Crystal  Symmetry  System  Functional  Remark  Isotropic ¹³⁷Ba hyperfine coupling a [MHz]  Anisotropic ¹³⁷Ba hyperfine parameter b (A∥ = a + 2b) [MHz]
monoclinic HfO2  P2_1/c  (Zr_{Hf} + Ba_{Hf}) complex, charge -1, spin 1/2, about C1 symmetry, nucleus: Ba with 8 O at 2.38 to 3.28 Å, part of the defect, 4.43 Å from the atom with the most spin  DFT-HSE06  this charge is never the stable one; the isotropic part lacks core polarization  88.4  28.4